Hf0.5Zr0.5O2 (polar orthorhombic Pca2₁) doped with Be on 3.12% of the cation sublattice and charge-balanced by vacancies on 1.56% of O sites, stress-free, one quasi-random Zr16Hf15BeO63 cell, single domain, axis 1 the long one and 3 along the polarization as counted from fluorite; LDA (remark: not checked against measurements); piezoelectric charge constant d33 -3.0 pm/V; piezoelectric charge constant d31 -0.7 pm/V; piezoelectric charge constant d32 -2.6 pm/V; piezoelectric charge constant d15 -1.7 pm/V; piezoelectric charge constant d24 8.8 pm/V; thin-film piezoelectric coefficient d33,f along c, substrate-clamped -4.13 pm/V
a-InGaZnO4 obtained at a quenching rate of 3 K ps⁻¹, O atom (bonded to 1 In, 2 Ga and 1 Zn; 2.87 Å from the defect) at an O vacancy holding one H (charge +1; as H on metal; the missing O was bonded to 2 In and 1 Ga; nearest metals Ga at 1.8 Å, In at 2.0 Å, In at 2.4 Å, Zn at 3.2 Å and Zn at 3.3 Å); r2SCAN (remark: not checked against measurements; a learned potential made the glass; without the cell's charged background, about 0.2 eV higher per unit of positive charge; with the core hole its sign may differ); initial-state O 1s core-level binding energy shift relative to the O average in the defect-free film 1.02 eV; initial-state contribution to the O 1s binding energy shift, referenced to the same atom with no defect present 0.16 eV
polar orthorhombic ZrO2 (space group Pca2_1) with 3.12% of the cations replaced by La and 3.12% by Ta, stress-free, one quasi-random Zr30LaTaO64 cell; r²SCAN+rVV10; mass density 6.192 g/cm^3; effective frequency of the polar phonons 298 cm-1
C-type Dy2O3, Mo_Dy, on the 8a site with 6 O neighbours at a mean 2.28 Å, with the pure elements as reservoirs; r²SCAN with HSE06 band edges (remark: the guest's 4f shell is frozen; not checked against measurements); formation energy with the Fermi level at midgap 4.72 eV; most stable charge state with the Fermi level at midgap 2 e
bare Mo(110) slab, bis(acetylacetonato)dioxomolybdenum adsorbed on a full inhibitor layer of bis(dimethylamino)dimethylsilane (bound by SiMe2(NMe2)2 → SiC6H17N2* + ½ H2; 2.0 per nm²), 1.54 nm² cell; r²SCAN+rVV10 (remark: it binds more strongly between the inhibitors; the adsorbed precursor is ionized, so this holds only at about one per cell); d_min(Mo_molecule–H_inhibitor) 3.05 Å; Δz of the precursor's Mo from the undisturbed layer's top heavy atom, positive above it 0.8 Å; Bader charge of the adsorbate -0.60 e
wurtzite Al0.75Sc0.25N with 4.17% Ca on the cation sublattice and 4.17% O on the anion sublattice, stress-free, one quasi-random Al34Sc12Ca2N46O2 cell, single domain; LDA (remark: not checked against measurements); stiffness coefficient C11 309 GPa; stiffness coefficient C12 152 GPa; stiffness coefficient C13 133 GPa; stiffness coefficient C33 216 GPa; stiffness coefficient C44 98 GPa
amorphous Si3N4 with 4.3 NH2 and 4.3 NH per nm², tricarbonyl(trimethylenemethane)ruthenium adsorbed on a full inhibitor layer of 1,2,4-triazole (bound by triazole + NH2* → C2H2N3* + NH3; 3.4 per nm²), less one molecule per cell,, 1.16 nm² cell, gas at 10 Pa; transition-state theory on r²SCAN+rVV10 (remark: not checked against measurements; one patch of a glass that a learned potential made; the slab has a lower form; with estimated vibrations); common logarithm of the fraction of sites occupied by the intact molecule at equilibrium at 250 °C, disregarding reactions -6.6
non-crystalline SiO2 carrying 4.1 Si-CH3 terminations per nm² of surface, surface Si atom (bonded to 3 O, and to F of the adsorbate; 1.2 Å below the adsorbate-free surface's top heavy atom) beside reacted hexafluorobutadiene (split into C5H3F5 (with CH3 from the slab, with no bond to the surface) and F (on Si)), coverage 0.69 per nm²; PBEsol ΔSCF on r²SCAN+rVV10 geometries (remark: its lab check passed, but had no case like this; one small patch, and a learned potential made the glass; other products may be lower); Si 2p3/2 XPS binding energy referred to the vacuum level of the surface before adsorption and calibrated to a single measured peak 108.44 eV; XPS chemical shift of Si 2p3/2 from the substrate component 0.61 eV
SiH2I2 on the 2×1 reconstructed Si(100) surface terminated by one Cl per dimer atom, coverage 0.85 per nm², intact; HSE06-D3//r²SCAN+rVV10 (remark: not checked against measurements; at best metastable, as a reacted form is lower in r2SCAN+rVV10); adsorption energy, defined as E(adsorbate/surface) − E(surface) − E(free adsorbate) -0.47 eV
HfF4 on TiN(111) terminated by a complete O layer in the following N positions, with H on one third of the O, coverage 1.08 per nm², intact; vdW-DF2 (remark: an idealized termination); shortest bond from adsorbate Hf to surface O 2.31 Å
(3-aminopropyl)triethoxysilane adsorbed on bare Co(0001), coverage 0.68 per nm², intact; vdW-DF2 (remark: at best metastable, as a reacted form is lower in r2SCAN+rVV10); shortest bond from adsorbate N to surface Co 2.21 Å
freestanding (111)-oriented HfO2 thin film 5 cation layers thick, cut from the ferroelectric orthorhombic Pca2_1 phase, polar axis c, at -3% biaxial strain, with 1 × (OH⁻ added on the positive face and H⁺ added on the negative face) per 42 Å² cell; r²SCAN+rVV10 (remark: not checked against measurements); average bond length in cation layer 1 from the positive polar surface 2.114 Å; average bond length in cation layer 2 from the positive polar surface 2.109 Å; average bond length in cation layer 3 from the positive polar surface 2.108 Å; average bond length in cation layer 4 from the positive polar surface 2.107 Å; average bond length in cation layer 5 from the positive polar surface 2.088 Å